DFT results

At the TASK level, monoclinic zirconium(IV) oxide (P21/c) (at 6 GPa) shows a harmonic average of the effective mass of holes over crystal directions of 1.711 m_e.